DFT results

LAK predicts that Al3ScLa2O9 (space group Cmmm, no. 65) (remark: doubtful: it includes the strain energy of another functional's geometry) has a heat of formation of -3.49 eV per atom.